Computed values

DFT (r2SCAN) run on RbSiH2 (space group C2) finished: average bond length from Rb to its 5 closest atoms = 2.997 Å
DFT (LDA) run on CuScSe2 (space group R-3m) finished: volume per atom = 23.4 Å^3/atom
SevenNet-0+D3(BJ) (machine-learned potential) run on ZrHf3S8 (space group P2/m) finished: volume per atom = 21.7 Å^3/atom
hybrid DFT (HSE06) run on Ti6N (space group Cmmm) finished: calculated band gap Eg = 0.00 eV